r2SCAN predicts that the (110) surface of CsCl-type CaPd (space group Pm-3m) (7.4 Å film) (remark: doubtful) has a DOS within ~0.2 eV of EF of 0.346 states/eV per atom. PBEsol predicts that the (100) surface of WRuO4 (space group Cmmm) (13.5 Å film) has a DOS within ~0.2 eV of EF of 0.529 states/eV per atom.